## N_O + H near the interface of amorphous SiO₂ on amorphous InGaZnO₄, 1.3 Å into the amorphous InGaZnO4 from interface 1
HSE results
remark: one site in one model; a metastable level; the glass itself may hold the carrier; the passivant doesn't stay bonded at the defect; includes a wider rearrangement of the stack; an unsure charge correction; this method missed its lab check
+6/+5 trap level above the valence band edge of amorphous InGaZnO₄: 2.51 eV